Calculated properties

PBE0-D3(BJ)//ωB97X-D3(BJ) run on gas-phase ion-pair dissociation e⁻ + MoOClBr → MoOCl⁺ + Br⁻ + e⁻ (remark: not checked against measurements) finished: reaction threshold energy from thermochemistry at 0 K = 8.85 eV